First-principles data

| Compound | Symmetry | Case | Method | Remark | Result |
|---|---|---|---|---|---|
| chalcopyrite CGSe | I$\bar{4}$2d, #122 | vanadium-on-Ga substitution, 1 in 8 | PBEsol+DMFT | - | maximum dynamically screened moment of a d shell in the paramagnetic state 2.196 μ_B; largest equal-time local magnetic moment of any d shell 2.494 μ_B |
| FrLuS$_2$ | P6$_3$/mmc, #194 | $\mathrm{Hf_{Lu}}$, 1 in 8 | DSH | doubtful: the k-mesh, or the interpolation on it, may be too coarse | theoretical largest spacing between adjacent energy levels near the Fermi level 2.809 eV; cell spin magnetic moment 0.500 μ_B; highest spin magnetic moment among all atomic sites 0.074 μ_B |
| 3R-gallium monoselenide | - | $\mathrm{Co_{Se}}$ (site 2 of 2), 1 in 14 | r2SCAN+D3(BJ) | - | lattice parameter a 3.733 Å; cell length c 23.19 Å; mean distance between the dopant and its 3 nearest neighbours 2.426 Å; relative change in volume per atom -4.929 % |
| CaLa2Ir | R3m | Y substituting for La (site 1 of 2), 1 in 14 | r²SCAN | - | mean density of states in a window of roughly ±0.4 eV centred on E$_F$ 0.953 states/eV per atom |
| Ag$_2$Cu$_3$ | P4/mmm, #123 | (101) surface, 8.3 Å film | MS1 | - | theoretical band gap 0.00 eV |
| TiPt$_4$Se$_8$Te$_2$ | P3m1, #156 | $\mathrm{V_{Te}}$ (q = 0) (site 1 of 2), 45-atom cell, from the pure elements | r2SCAN+D3(BJ) | - | formation enthalpy 1.58 eV |
| CaCuZnAl | R3m, #160 | (11$\bar{2}$0) surface, 4.2 Å film | HSE | doubtful: it includes the strain energy of another functional's geometry | specific surface energy 0.99 J/m² |
| IrRhNi$_2$ | P4mm, #99 | $\mathrm{Al_{Ni}}$ (next to 4 Ir and 8 Ni), 1 in 16 | GGA-PBEsol | - | lattice parameter a 2.656 Å; cell length c 6.939 Å; mean distance between the dopant and its 12 nearest neighbours 2.573 Å; relative change in volume per atom 0.611 % |
| HfVGa | - | (100) film, about 9 Å thick (on the ordered crystal's own axes) | HSE | - | mean density of states in a window of roughly ±0.2 eV centred on E$_F$ 0.671 states/eV per atom |
| dicalcium manganate (Ca$_2$MnO$_4$) | Pbam, #55 | (010) surface, 13.9 Å film | HSE | - | ionization energy 5.49 eV |
| TiRh3 | - | (111) film, about 13 Å thick, with Zn for the outermost Rh | HSE | - | theoretical band gap 0.00 eV |
| Sc$_3$ZnAl$_2$ | P4/mmm, #123 | $\mathrm{Ga_{Zn}}$, 1 in 4 | AM05 | doubtful: it includes the strain energy of another functional's geometry | ΔE$_{sub}$ -0.54 eV |